Simulation summary

When the initial uptake of methoxo(methyl)bis(methylcyclopentadienyl)hafnium after the inhibitor trimethoxy(propyl)silane (100 Pa; a full layer wherever it stays) on clean copper (111) versus OH-terminated amorphous SiO₂ (4.1 OH/nm²) (p_precursor = 10 Pa) is calculated with transition-state theory on rev-vdW-DF2//r2SCAN+rVV10 (no better than guessing on published processes) (remark: this method missed its lab check on sticking probabilities; first steps on ideal surfaces, not a film's selectivity; one patch of a glass that a learned potential made; the limits are for a further step that takes 1 s or no time; the reference surface relaxed to a lower form; the slab has a lower form; this approach missed its lab check on selectivity; uptake on Cu(111) may be too high), the minimum log10 ratio of the uptake rate on Cu(111) to that on SiO₂ at 150 °C is -11.7, the minimum log10 ratio of the uptake rate on Cu(111) to that on SiO₂ at 250 °C is -10.0, the minimum log10 ratio of the uptake rate on Cu(111) to that on SiO₂ at 350 °C is -8.3, the upper end of the range of log10(rate on Cu(111) / rate on SiO₂) for uptake at 150 °C is -3.4, the upper end of the range of log10(rate on Cu(111) / rate on SiO₂) for uptake at 250 °C is -3.3 and the upper end of the range of log10(rate on Cu(111) / rate on SiO₂) for uptake at 350 °C is -2.7.